| Crystal | Symmetry | Case | Functional | D(E) averaged from about 0.4 eV below to about 0.4 eV above E_F [states/eV per atom] |
|---|---|---|---|---|
| calcium iridium sulfide Ca5Ir3S12 | No. 189 | under uniaxial strain of +1.6% in the [1-100] direction | vdW-DF3-opt1 | 0.677 |